Calculated properties

DFT (r2SCAN) gives huntite-type YGa3(BO3)4 [R32] a largest coupling of a longitudinal thickness vibration of 2.4 %, a largest longitudinal piezoelectric strain coefficient of 7.5 pC/N, a largest longitudinal piezoelectric stress coefficient of 0.94 C/m², a largest transverse coefficient e31,f of a clamped film of 1.59 C/m², a largest longitudinal piezoelectric voltage coefficient of 65.0 mV m/N and a largest harvesting figure e31,f²/ε of 25.5 GPa.
DFT (r2SCAN) predicts that BaH2TeO2F4 [No. 31] has a largest coupling of a longitudinal thickness vibration of 1.5 %, a largest longitudinal piezoelectric strain coefficient of 11.6 pC/N, a largest longitudinal piezoelectric stress coefficient of 0.30 C/m², a largest transverse coefficient e31,f of a clamped film of 0.41 C/m², a largest longitudinal piezoelectric voltage coefficient of 105.4 mV m/N and a largest harvesting figure e31,f²/ε of 2.8 GPa.
DFT (r2SCAN) predicts that CaAlSiN3 [Cc] has a largest coupling of a longitudinal thickness vibration of 1.3 %, a largest longitudinal piezoelectric strain coefficient of 3.1 pC/N, a largest longitudinal piezoelectric stress coefficient of 0.59 C/m², a largest transverse coefficient e31,f of a clamped film of 0.87 C/m², a largest longitudinal piezoelectric voltage coefficient of 31.6 mV m/N and a largest harvesting figure e31,f²/ε of 8.0 GPa.
DFT (r2SCAN) predicts that hexagonal zinc telluride [No. 186] has a largest coupling of a longitudinal thickness vibration of 0.2 %, a largest longitudinal piezoelectric strain coefficient of 1.7 pC/N, a largest longitudinal piezoelectric stress coefficient of 0.15 C/m², a largest transverse coefficient e31,f of a clamped film of 0.05 C/m², a largest longitudinal piezoelectric voltage coefficient of 18.0 mV m/N and a largest harvesting figure e31,f²/ε of 0.0 GPa.
DFT (r2SCAN) predicts that NaDyTi2O6 [No. 31] has a largest coupling of a longitudinal thickness vibration of 21.0 %, a largest longitudinal piezoelectric strain coefficient of 51.8 pC/N, a largest longitudinal piezoelectric stress coefficient of 6.04 C/m², a largest transverse coefficient e31,f of a clamped film of 6.77 C/m², a largest longitudinal piezoelectric voltage coefficient of 54.8 mV m/N and a largest harvesting figure e31,f²/ε of 54.6 GPa.
DFT (r2SCAN) gives HoCu3Cl6 [P31m] a largest coupling of a longitudinal thickness vibration of 8.4 %, a largest longitudinal piezoelectric stress coefficient of 0.28 C/m², a largest transverse coefficient e31,f of a clamped film of 0.36 C/m², a hydrostatic piezoelectric coefficient of 8.8 pC/N and a least principal strain coefficient in a field along the polar axis of 2.5 pC/N.
DFT (r2SCAN) predicts that Zr3SnO8 [No. 3] has a largest coupling of a longitudinal thickness vibration of 1.1 %, a largest longitudinal piezoelectric strain coefficient of 9.5 pC/N, a largest longitudinal piezoelectric stress coefficient of 0.75 C/m², a largest transverse coefficient e31,f of a clamped film of 1.10 C/m², a largest longitudinal piezoelectric voltage coefficient of 44.0 mV m/N and a largest harvesting figure e31,f²/ε of 5.5 GPa.
DFT (r2SCAN) gives LiCl [P63mc] a largest coupling of a longitudinal thickness vibration of 8.2 %, a largest longitudinal piezoelectric strain coefficient of 18.2 pC/N, a largest longitudinal piezoelectric stress coefficient of 0.38 C/m², a largest longitudinal piezoelectric voltage coefficient of 354.1 mV m/N, a hydrostatic piezoelectric coefficient of 0.8 pC/N and a largest piezoelectric shear coefficient of 23.9 pC/N.
DFT (r2SCAN) predicts that RbBe2F5 [No. 5] has a largest coupling of a longitudinal thickness vibration of 1.0 %, a largest longitudinal piezoelectric stress coefficient of 0.15 C/m², a largest transverse coefficient e31,f of a clamped film of 0.06 C/m², a largest harvesting figure e31,f²/ε of 0.1 GPa, a least principal strain coefficient in a field along the polar axis of -0.1 pC/N and a largest coupling of a shear thickness vibration of 1.0 %.
DFT (r2SCAN) gives RbIO3 [R3m] a largest coupling of a longitudinal thickness vibration of 29.2 %, a largest longitudinal piezoelectric strain coefficient of 24.6 pC/N, a largest longitudinal piezoelectric stress coefficient of 1.07 C/m², a largest longitudinal piezoelectric voltage coefficient of 296.1 mV m/N, a hydrostatic piezoelectric coefficient of 26.4 pC/N and a largest piezoelectric shear coefficient of 38.8 pC/N.
DFT (r2SCAN) gives Rb2Be2Si2O7 [No. 34] a largest coupling of a longitudinal thickness vibration of 0.0 %, a largest longitudinal piezoelectric stress coefficient of 0.05 C/m², a largest transverse coefficient e31,f of a clamped film of 0.05 C/m², a largest harvesting figure e31,f²/ε of 0.0 GPa, a hydrostatic piezoelectric coefficient of 1.0 pC/N and a least principal strain coefficient in a field along the polar axis of 0.0 pC/N.
DFT (r2SCAN) gives YAc2ScO6 [No. 146] a largest coupling of a longitudinal thickness vibration of 28.7 %, a largest longitudinal piezoelectric strain coefficient of 42.3 pC/N, a largest longitudinal piezoelectric stress coefficient of 4.95 C/m², a largest transverse coefficient e31,f of a clamped film of 1.86 C/m², a largest longitudinal piezoelectric voltage coefficient of 66.2 mV m/N and a largest harvesting figure e31,f²/ε of 6.7 GPa.